MgTa3Fe8 (No. 160) by DFT-PBEsol -> DOS within ~0.4 eV of E_F 1.020 states/eV per atom, DOS spin polarization near E_F -11.04 %, maximum site-projected spin moment 1.613 μ_B